| crystal | system | theory | remark | Voronoi atomic spin population ρ [electrons] |
|---|---|---|---|---|
| 4H-silicon carbide | Ti(Si)–Oᵢ complex, 4H polytype, charge +1, spin 1/2, on the quasi-cubic site of Si, about Cs symmetry, nucleus: Si with 4 C at 1.87 to 1.91 Å, 4.75 Å from the atom with the most spin | DD-PBE0 on HSE06 geometries | - | 0.015 |
| baddeleyite-type hafnia | Ca(Hf)–Ta(Hf) complex, charge 0, spin 1/2, about C1 symmetry, nucleus: Hf with 7 O at 2.04 to 2.26 Å, 3.98 Å from the atom with the most spin | DD-PBE0 on HSE06 geometries | this charge is never the stable one | 0.006 |